With r²SCAN, we obtain for bismuth in place of an copper atom in amorphous Cu50Ta50 (avg. over sites) (remark: this method missed its lab check; a learned potential made the glass; only 1 site gave a value; sites were chosen for an easy hop of the host's atom) a relative activation energy for vacancy hopping vs Cu (barrier difference less binding) of -0.38 eV.
With r²SCAN, we obtain for germanium in place of an copper atom in amorphous Cu50Zr50 (avg. over sites) (remark: this method missed its lab check; a learned potential made the glass; some hops end in hardly any well; only 2 sites gave a value; sites were chosen for an easy hop of the host's atom) a relative activation energy for vacancy hopping vs Cu (barrier difference less binding) of -0.19 eV.